Calculated properties

Crystal; Space group; Functional; Density of states within about 0.4 eV of the Fermi energy [states/eV per atom]; Γ-point frequency of the computational cell's topmost phonon branch [1/cm]
LaSc3I4Br4; Cm; rVV10; 0.810; 230.2